GFN1-xTB (tight binding) predicts that InGa4BP6 in No. 156 has a Voigt–Reuss–Hill shear modulus of 35.68 GPa, a VRH Young's modulus of 93.04 GPa, a C11 of 122.2 GPa, a C12 of 59.30 GPa, a C13 of 46.67 GPa and a C33 of 164.5 GPa. MACE-MPA-0 (machine-learned potential) gives the magnesium cadmium zinc sulfide MgCd2ZnS4 in No. 160 a Voigt–Reuss–Hill shear modulus of 18.06 GPa, a VRH Young's modulus of 48.84 GPa, a C11 of 84.30 GPa, a C12 of 41.21 GPa, a C13 of 36.60 GPa and a C33 of 97.85 GPa. SevenNet-0 (machine-learned potential) predicts that Cr2Te3Se in No. 4 has a Voigt–Reuss–Hill shear modulus of 31.03 GPa, a VRH Young's modulus of 73.02 GPa, a maximum phonon frequency at Γ (simulation cell) of 193.6 1/cm, a mixing energy relative to CrSe2 and CrTe2 in the Pa-3 structure of 13.07 meV per atom, a Poisson's ratio ν_H in the Hill approximation of 0.176 and a polycrystalline longitudinal sound velocity of 3.408 km/s. PBEsol predicts that Y3Si2N3O4 in No. 119 has a Voigt–Reuss–Hill shear modulus of 127.8 GPa, a VRH Young's modulus of 322.1 GPa, a C11 of 367.4 GPa, a C12 of 173.2 GPa and a C13 of 167.2 GPa. PBEsol predicts that the calcium lanthanum titanium oxide CaLa2TiO6 in No. 146 has a Voigt–Reuss–Hill shear modulus of 55.41 GPa, a VRH Young's modulus of 142.6 GPa, a C11 of 248.5 GPa, a C12 of 117.2 GPa and a C13 of 75.05 GPa. SevenNet-0 (machine-learned potential) predicts that the vanadium silicide V5Si in No. 166 has a Voigt–Reuss–Hill shear modulus of 43.97 GPa, a VRH Young's modulus of 121.3 GPa, a Poisson's ratio ν_H in the Hill approximation of 0.379, a polycrystalline longitudinal sound velocity of 6.205 km/s, a speed of sound (shear waves, polycrystal) of 2.736 km/s and a Debye temperature from elastic constants of 387.9 K. PET-MAD-S 1.6 (machine-learned potential) predicts that W3Al2Si4 in C2 has a Voigt–Reuss–Hill shear modulus of 168.1 GPa, a VRH Young's modulus of 394.2 GPa, a Poisson's ratio ν_H in the Hill approximation of 0.173, a polycrystalline longitudinal sound velocity of 6.653 km/s, a speed of sound (shear waves, polycrystal) of 4.184 km/s and a Debye temperature from elastic constants of 571.8 K. PET-OMat-S (machine-learned potential) predicts that the rubidium potassium indium iodide Rb2KInI4 in No. 10 has a Voigt–Reuss–Hill shear modulus of 4.85 GPa, a VRH Young's modulus of 12.56 GPa, a maximum phonon frequency at Γ (simulation cell) of 98.56 1/cm, a Poisson's ratio ν_H in the Hill approximation of 0.294, a polycrystalline longitudinal sound velocity of 2.167 km/s and a speed of sound (shear waves, polycrystal) of 1.171 km/s. PET-OMAD-S (machine-learned potential) predicts that Zr5Mo2 in I4/mmm has a Voigt–Reuss–Hill shear modulus of 20.37 GPa, a VRH Young's modulus of 57.21 GPa, a C11 of 144.2 GPa, a C12 of 94.64 GPa, a C13 of 77.65 GPa and a C33 of 117.3 GPa. PBEsol predicts that Ba2Bi2O2TeS2 in No. 12 has a Voigt–Reuss–Hill shear modulus of 19.76 GPa, a VRH Young's modulus of 48.30 GPa, a maximum phonon frequency at Γ (simulation cell) of 546.9 1/cm, a Poisson's ratio ν_H in the Hill approximation of 0.222, a polycrystalline longitudinal sound velocity of 2.936 km/s and a speed of sound (shear waves, polycrystal) of 1.755 km/s. PBEsol gives Na3VS3Se in No. 160 a Voigt–Reuss–Hill shear modulus of 3.54 GPa, a VRH Young's modulus of 9.40 GPa, a C11 of 14.63 GPa, a C12 of 5.96 GPa and a C13 of 7.91 GPa. PET-OMat-S (machine-learned potential) gives the Ta-V-W-Ru compound Ta5V3W2Ru2 in No. 107 a Voigt–Reuss–Hill shear modulus of 81.69 GPa, a VRH Young's modulus of 218.2 GPa, a maximum phonon frequency at Γ (simulation cell) of 274.6 1/cm, a mixing energy relative to Ta4WRu and V4WRu in the P4/mmm structure of 39.48 meV per atom, a Poisson's ratio ν_H in the Hill approximation of 0.335 and a polycrystalline longitudinal sound velocity of 4.829 km/s.